Simulation summary

compound & symmetry & system & theory & remark & result & experiment \\
\hline
rhombohedral LiClF6 & R-3 & - & PET-MAD-S 1.6 (machine-learned potential) & doubtful: it relaxed to a cell whose proportions differ from the given one's by over 8% & lowest optical phonon frequency at Γ (imaginary shown as negative) -114.0 1/cm & - \\
hexagonal InTi5 & P-62m & biaxial ε_∥ = +1%, (0001) plane & DFT-HSE06 & - & near-Fermi-level density of states (DOS, window half-width ≈ 0.2 eV) 0.565 states/eV per atom; strain energy 2.817 meV/atom; direction-averaged in-plane stress σ_ip (positive for tension) 2.514 GPa & - \\
rhombohedral Cu2NiLa & R-3m & - & DFT-PBEsol & - & second-order elastic constant C13 55.86 GPa; second-order elastic constant C33 134.3 GPa; second-order elastic constant C44 12.39 GPa; directionally averaged bare plasma frequency 4.085 eV; basal-plane Drude plasma energy ħω_p 4.491 eV; intraband plasma frequency ω_p (E ∥ c) 3.117 eV & - \\
MgZnSc4O8 & R3m & - & DFT-PBEsol & without LO-TO splitting & highest Γ-point phonon frequency 670 1/cm & - \\
tetragonal AgNiCo & I4mm & - & MACE-MPA-0 (machine-learned potential) & without LO-TO splitting & highest Γ-point phonon frequency 222 1/cm & - \\
tetragonal AgKC2 & P4/mmm & biaxial ε_∥ = -1.5%, (110) plane & PET-OMat-S (machine-learned potential) & - & strain energy 5.665 meV/atom; direction-averaged in-plane stress σ_ip (positive for tension) -2.551 GPa & - \\
cubic lithium oxide & Fm-3m & +4.5% [001] uniaxial strain & BLYP & - & static dielectric constant ε_0 8.7 & unstrained Li2O (Fm-3m): static permittivity 6 (at 7-15 GHz, before irradiation, microwave cavity perturbation) \\
monoclinic InTl2K3O6 & C2/m & - & MACE-MPA-0 (machine-learned potential) & - & E_f -1.35 eV atom⁻¹ & - \\
orthorhombic Ga4AlAs2Bi3 & Imm2 & lattice fixed to that of Ga4AlAs2Sb3 & DFT-PBEsol & - & near-Fermi-level density of states (DOS, window half-width ≈ 0.2 eV) 0.035 states/eV per atom & - \\
hexagonal Al2PtHf6 & P-62m & 8 GPa & HSEsol & - & cell volume per atom 18.8 Å^3/atom & - \\
tetragonal Ag2BaF8 & I422 & - & DFT (LDA) & - & calculated smallest direct gap 1.853 eV & - \\
Cu2CdSiSTe2Se & Cm & - & GW (G0W0@HSE06) & - & calculated smallest direct gap 1.290 eV & - \\
PbF2 & P42/mnm & - & DFT-PBEsol & - & calculated smallest direct gap 3.788 eV & PbF2 (CaF2 type, Fm-3m): band gap 5.0 eV (approximate) \\
tetragonal GaTaY & P4/nmm & lattice fixed to that of ScTaGa & DFT-HSE06 & - & near-Fermi-level density of states (DOS, window half-width ≈ 0.2 eV) 0.476 states/eV per atom & - \\
trigonal silicon carbide & P3m1 & -1.5% [11-20] uniaxial strain & DFT-r2SCAN & - & strain energy 3.722 meV/atom; σ_uniaxial (tensile > 0) -7.773 GPa & - \\
tetragonal Zn2RuLa3 & P4/mmm & biaxial ε_∥ = -2.4%, (001) plane & DFT-HSE06 & without LO-TO splitting & highest Γ-point phonon frequency 139 1/cm & - \\